Calculated properties

A Mo atom (in ClMoO2; bonded to 2 O and Cl, and to 2 O of the surface) of reacted MoO2Cl2 (split into ClMoO2 (on Ga and O) and Cl (on Ga)) on bare β-Ga2O3(010) (coverage 0.73 per nm²) was studied in r2SCAN ΔSCF on r2SCAN+rVV10 geometries (remark: not checked against measurements; the surface is metastable, as it has a lower form; other products may be lower; less sure for a transition metal in a compound), where its initial-state component of the Mo 3d5/2 chemical shift with respect to molybdenum bonded to 2 oxygen and 2 chlorine atoms in gaseous MoO2Cl2 equals 0.43 eV.